H-covered Ge(111) with one adatom bound to each topmost Ge, etch step (*Ge)GeF3 + HF(g) + HF(g) → *GeH + GeF4(g) + HF(g) (HF breaking the last Ge-Ge back bond, with a second HF as the proton's relay; once the site has reacted with 2 HF), supercell cross-section 1.25 nm²
functional: RPBE//r²SCAN+rVV10
remark: not checked against measurements; may include the relief of strain in an etched pit; other bonds change too; the product probably lies well above its usual form
E(separated products) − E(separated reactants): 0.74 eV

unmodified anatase TiO2(001), etch step *TiBr3 + HBr(g) → *TiBr3-Br + H (on 1 O), where Br is shared with Ti (HBr splitting its H-Br bond; once the site has reacted with 3 HBr), 1.28 nm^2 surface supercell
functional: RPBE//r²SCAN+rVV10
remark: not checked against measurements; other bonds change too; the product isn't quite the equation's; the surface is metastable, as it has a lower form
ΔE from the separated reactants to the product: -0.33 eV

LaAlO3 in non-crystalline form, reaction Al-O + H2O → Al-OH + H-O of one molecule with one Al-O bond, at a representative 1.78 Å Al–O bond, with the attacked Al coordinated by 4 O, and the leaving O by 2 Al and 1 La at 114° and 122° to that bond
functional: r²SCAN on r²SCAN+rVV10 geometries
remark: the same calculation in r2SCAN+rVV10 missed its lab check on reaction energies; a learned potential made the glass; other bonds change too; the search is unsure in glasses with a metal
product-state energy with the free molecule plus empty glass as the zero of energy (negative = more stable): 0.19 eV

a-SiCN:H (21 at.% H, Si46N32C26H28), reaction Si-N + HCl → Si-Cl + H-N of one molecule with one Si-N bond, average of 3 typical bonds
functional: r²SCAN+rVV10
remark: this method missed its lab check on reaction energies; the glass is a bond-switching model; this glass's gap and easiest reactions may be those of defects; many such bonds gave no path; at some sites the attacked bond doesn't fully break
product-state energy with the free molecule plus empty glass as the zero of energy (negative = more stable): 0.87 eV